Computed values

gaseous RuCl2Br⁺, triplet, cation of: bromodichlororuthenium / ωB97X-D3(BJ) (remark: a ground state's spin is unsure) / harmonic frequency ω_1 (of 6 modes, lowest first) 37 cm-1 / harmonic frequency ω_2 (of 6 modes, lowest first) 97 cm-1 / harmonic frequency ω_3 (of 6 modes, lowest first) 114 cm-1 / harmonic frequency ω_4 (of 6 modes, lowest first) 354 cm-1 / harmonic frequency ω_5 (of 6 modes, lowest first) 492 cm-1 / harmonic frequency ω_6 (of 6 modes, lowest first) 527 cm-1
PH2 adsorbed on Si-terminated MnP-type RhSi(011) (axes b < a < c) / r2SCAN+rVV10//rev-vdW-DF2 (remark: the same calculation in rev-vdW-DF2 missed its lab check) / ΔEf [PH3(g)/H2(g) reference] -1.23 eV